{"formula": "Ti-Hf-Ni-Au compound TiHfNiAu", "sg": "P4mm", "case": "on the lattice of TiTaNiAu", "xc": "PBEsol", "electrical resistivity at 300 K [micro-ohm cm]": 15.6}